Compound; Space group; Case; Theory; Remark; Result
Ge-I; -; substitutional Ba (Ba_Ge); r²SCAN with HSE06 band edges; "an unsure finite-size correction; not converged with the cell's size; a charge may not be stable; unreliable, as a larger cell changes the relaxation energy greatly; this method missed its lab check on levels"; reorganization energy for electron capture by the q = 0 defect 0.13 eV
sinoite (Si2N2O); -; P atom occupying a Si lattice site (P_Si), M_tot = 1 μ_B at q = 0, M_tot = 0 μ_B at q = -1; r²SCAN; "one charge is never the lowest (negative U); it has rearranged away from the named sites; such values missed their lab check"; "reorganisation energy λ for q = 0, starting at the q = -1 equilibrium geometry 2.33 eV; reorganisation energy λ for q = -1, starting at the q = 0 equilibrium geometry 2.35 eV"
zinc-blende ZnSe; -; Se-site vacancy (V_Se), M_tot = 0 μ_B at q = +2, M_tot = 1 μ_B at q = +1; DD-r²SCAN; "one charge is never the lowest (negative U); from an extrapolated curve; such values missed their lab check"; reorganisation energy λ for q = +1, starting at the q = +2 equilibrium geometry 0.82 eV
alpha-quartz SiO2; P3221; S on O's site next to Zr on Si's site, net spin 0 μB at charge +2 and 1 μB at charge +1, in a metastable form at charge +2; r²SCAN; "it has rearranged away from the named sites; such values missed their lab check"; reorganisation energy λ for q = +1, starting at the q = +2 equilibrium geometry 3.36 eV
C; Fd-3m; Si on C's site next to a vacancy of C, net spin 2 μB at charge 0 and 1 μB at charge -1; r²SCAN; such values missed their lab check; "reorganisation energy λ for q = 0, starting at the q = -1 equilibrium geometry 0.06 eV; Huang–Rhys factor S for relaxation in charge state 0 from the geometry of charge state -1 0.53; effective phonon frequency ħΩ for charge state 0 in the 0/-1 configuration coordinate diagram 104 meV; reorganisation energy λ for q = -1, starting at the q = 0 equilibrium geometry 0.04 eV; Huang–Rhys factor S for relaxation in charge state -1 from the geometry of charge state 0 0.46; effective phonon frequency ħΩ for charge state -1 in the 0/-1 configuration coordinate diagram 97 meV"
diamond cubic Si; -; Si self-interstitial (Si_i), net spin moment: 1 μB for charge +1, 0 μB for charge 0, metastable defect configuration for charge 0; r²SCAN; "one charge is never the lowest (negative U); such values missed their lab check"; "reorganisation energy λ for q = +1, starting at the q = 0 equilibrium geometry 0.40 eV; reorganisation energy λ for q = 0, starting at the q = +1 equilibrium geometry 0.19 eV"
monoclinic ZrO2; -; Ti atom occupying a Zr lattice site (Ti_Zr), M_tot = 1 μ_B at q = -1, M_tot = 2 μ_B at q = -2; DD-r²SCAN; such values missed their lab check; "reorganisation energy λ for q = -1, starting at the q = -2 equilibrium geometry 0.92 eV; Huang–Rhys factor S for relaxation in charge state -1 from the geometry of charge state -2 14; effective phonon frequency ħΩ for charge state -1 in the -1/-2 configuration coordinate diagram 57 meV; effective phonon frequency ħΩ for charge state -2 in the -1/-2 configuration coordinate diagram 52 meV"
HfO2; Pca2_1; C atom occupying an O lattice site (C_O), oxygen site having 4 hafnium neighbours, mean distance 2.18 Å, excess of spin-up over spin-down worth 0 μB at charge +4 and 1 μB at charge +3, charge +3 relaxed to a metastable form; HSE06; "it has rearranged away from the named sites; such values missed their lab check"; "reorganisation energy λ for q = +4, starting at the q = +3 equilibrium geometry 1.39 eV; Huang–Rhys factor S for relaxation in charge state +4 from the geometry of charge state +3 67; effective phonon frequency ħΩ for charge state +4 in the +4/+3 configuration coordinate diagram 17 meV; effective phonon frequency ħΩ for charge state +3 in the +4/+3 configuration coordinate diagram 18 meV; luminescence band width at 0 K for capture of a hole by the defect with charge +3 0.47 eV"
B1 MgO; -; C atom occupying an O lattice site (C_O), M_tot = 2 μ_B at q = +2, M_tot = 3 μ_B at q = +1; DD-r²SCAN; "one charge is never the lowest (negative U); from an extrapolated curve; such values missed their lab check"; reorganisation energy λ for q = +2, starting at the q = +1 equilibrium geometry 2.78 eV
wurtzite AlN; P63mc; Cr on Al's site, net spin 1 μB at charge +2 and 2 μB at charge +1; HSE06; such values missed their lab check; "reorganisation energy λ for q = +2, starting at the q = +1 equilibrium geometry 0.71 eV; Huang–Rhys factor S for relaxation in charge state +2 from the geometry of charge state +1 7.9; effective phonon frequency ħΩ for charge state +2 in the +2/+1 configuration coordinate diagram 84 meV; reorganisation energy λ for q = +1, starting at the q = +2 equilibrium geometry 0.75 eV; Huang–Rhys factor S for relaxation in charge state +1 from the geometry of charge state +2 8.4; effective phonon frequency ħΩ for charge state +1 in the +2/+1 configuration coordinate diagram 83 meV"
ordered Hf0.5Zr0.5O2; Pc; C atom occupying an O lattice site (C_O), O site, 2 Hf + 2 Zr neighbours at a mean 2.19 Å, net moment 1 μB at charge +3 and 0 μB at charge +2; r²SCAN; "it has rearranged away from the named sites; such values missed their lab check"; "reorganisation energy λ for q = +3, starting at the q = +2 equilibrium geometry 1.10 eV; Huang–Rhys factor S for relaxation in charge state +3 from the geometry of charge state +2 33; effective phonon frequency ħΩ for charge state +3 in the +3/+2 configuration coordinate diagram 27 meV; reorganisation energy λ for q = +2, starting at the q = +3 equilibrium geometry 1.03 eV; Huang–Rhys factor S for relaxation in charge state +2 from the geometry of charge state +3 33; effective phonon frequency ħΩ for charge state +2 in the +3/+2 configuration coordinate diagram 25 meV"
CaF2; Fm-3m; vacancy of Ca, net spin 0 μB at charge 0 and 1 μB at charge -1; DD-r²SCAN; "a lower electronic state was found; such values missed their lab check"; "reorganisation energy λ for q = 0, starting at the q = -1 equilibrium geometry 4.62 eV; reorganisation energy λ for q = -1, starting at the q = 0 equilibrium geometry 6.35 eV"